First-principles data

Crystal; Symmetry; lab value; Functional; Result
MgSO4 (magnesium sulfate); R-3c; "MgSO4 (Cmcm): density 2.93 g/cm³; MgSO4 (phase not stated): cohesive energy 4.668 eV per atom (from formation enthalpy)"; r²SCAN; "D_calc 2.76 g/cm³; signed distance to the hull of all other phases (positive above) 25 meV per atom; energy of cohesion 4.77 eV per atom"
NaCaMgZrCo3Si3; P4mm; -; r2SCAN+rVV10; "D_calc 4.05 g/cm³; signed distance to the hull of all other phases (positive above) 32 meV per atom; energy of cohesion 4.57 eV per atom; DOS(EF) 0.47 per eV per atom"